According to r2SCAN+rVV10, SiH₄ adsorbed on the clean m-ZrO₂(1̄11) surface (not dissociated, surface concentration 0.75E14 cm-2) (remark: at best metastable, as a reacted form is lower in r2SCAN+rVV10) has a minimum H-Zr distance between adsorbate H and surface Zr of 2.06 Å, a minimum Si-O distance between adsorbate Si and surface O of 1.73 Å and a maximum adsorption-induced Si–H bond length change of 0.163 Å.